Simulation summary

- originally adsorbate-free amorphous Al2O3 following oxygen-to-bromine exchange (5.4 O removed per nm², 2 Br added per O removed), surface area of 1.11 nm² per cell: RPBE//r2SCAN+rVV10 (remark: a rebuilt layer, which a real surface needn't reach; one patch of a glass that a learned potential made; the slab may be too thin) vacuum-level shift ΔE_vac from the unmodified surface, with the slab-interior potential as reference 1.36 eV
- GaN(10-10) with one OH on each top Ga and one H on each top N, after adsorption of 4.1 HF per nm², surface area of 0.99 nm² per cell: rev-vdW-DF2//r2SCAN+rVV10 (remark: a rebuilt layer, which a real surface needn't reach) vacuum-level shift ΔE_vac from the unmodified surface, with the slab-interior potential as reference -0.34 eV
- Br adsorbed on clean GaAs(110), coverage 11.8 nm⁻², surface area of 1.35 nm² per cell: r2SCAN+rVV10 (remark: a rebuilt layer, which a real surface needn't reach; this method missed its lab check on level shifts) vacuum-level shift ΔE_vac from the unmodified surface, with the slab-interior potential as reference 0.74 eV
- initially bare rutile TiO2(110), after replacing 1.7 O per nm² by S, surface area of 1.15 nm² per cell: RPBE//r2SCAN+rVV10 (remark: sensitive to the slab's thickness) vacuum-level shift ΔE_vac from the unmodified surface, with the slab-interior potential as reference 0.21 eV
- HCl-covered 4H-SiC(11-20) (3.7 HCl per nm², starting from the bare surface), surface area of 1.07 nm² per cell: r2SCAN+rVV10 (remark: this method missed its lab check on level shifts) vacuum-level shift ΔE_vac from the unmodified surface, with the slab-interior potential as reference 0.26 eV
- germanium (110) surface, fully hydrogen-terminated with one H per top Ge atom, after adsorbing 8.8 H per nm², surface area of 1.36 nm² per cell: rev-vdW-DF2//r2SCAN+rVV10 (remark: a rebuilt layer, which a real surface needn't reach; r2SCAN+rVV10 missed its lab check on level shifts) vacuum-level shift ΔE_vac from the unmodified surface, with the slab-interior potential as reference 0.06 eV
- initially clean beta-Si3N4(10-10) after adsorption of 2.3 × 10¹⁴ HBr molecules/cm², surface area of 1.32 nm² per cell: HSE06//r2SCAN+rVV10 (remark: a rebuilt layer, which a real surface needn't reach) vacuum-level shift ΔE_vac from the unmodified surface, with the slab-interior potential as reference -0.47 eV
- initially bare α-MoO3(010), after adsorbing 5.4 HBr per nm², 1.29 nm² cell: RPBE//r2SCAN+rVV10 (remark: a rebuilt layer, which a real surface needn't reach; the slab may be too thin) vacuum-level shift ΔE_vac from the unmodified surface, with the slab-interior potential as reference -0.54 eV
- initially bare rutile SnO2(110), after replacing 3.1 O per nm² by S, 1.29 nm² cell: HSE06//r2SCAN+rVV10 (remark: sensitive to the slab's thickness) vacuum-level shift ΔE_vac from the unmodified surface, with the slab-interior potential as reference -0.29 eV
- initially clean, siloxane-capped alpha-quartz SiO2(0001) after adsorption of 7.0 × 10¹⁴ HCl molecules/cm², surface area of 1.44 nm² per cell: rev-vdW-DF2//r2SCAN+rVV10 (remark: a rebuilt layer, which a real surface needn't reach) vacuum-level shift ΔE_vac from the unmodified surface, with the slab-interior potential as reference -0.45 eV
- hexagonal La2O3(0001), initially bare, with 3.3 O per nm² each replaced by 2 F, surface area of 1.20 nm² per cell: r2SCAN+rVV10 (remark: a rebuilt layer, which a real surface needn't reach) vacuum-level shift ΔE_vac from the unmodified surface, with the slab-interior potential as reference -0.39 eV
- Si(111) (top Si atoms each bonded to one OH) after replacing 0.9 OH/nm² with F, surface area of 1.15 nm² per cell: RPBE//r2SCAN+rVV10 (remark: r2SCAN+rVV10 missed its lab check on level shifts) vacuum-level shift ΔE_vac from the unmodified surface, with the slab-interior potential as reference 0.20 eV